{"formula": "amorphous InGaZnO4 of low density (4.75 g/cm³)", "case": "O atom (bonded to 3 In and 1 Ga; 2.89 Å from the defect) at interstitial H (charge +1; as a hydroxyl; nearest metals Zn at 2.5 Å, In at 2.6 Å, Ga at 2.6 Å, Zn at 2.6 Å and Zn at 2.8 Å)", "xc": "HSE06 on r2SCAN geometries", "remark": "such values missed their lab check; a learned potential made the glass; includes a lasting rearrangement of the glass", "¹⁷O quadrupolar coupling constant C_Q [MHz]": 1.10}